Computed values

Compound & Symmetry & Method & Result \\
\hline
hexagonal Li$_{2}$Pd & P6/mmm, hexagonal & r²SCAN+rVV10 & Drude plasma frequency for E ∥ a 4.67 eV; plasma frequency along the b axis 4.67 eV; ω$_{p}$ (E ∥ c) 8.17 eV; largest principal value of the plasma frequency tensor 8.17 eV \\
orthorhombic NiGeS & Pca2$_{1}$, orthorhombic & r2SCAN & bulk modulus B$_{0}$ 125 GPa \\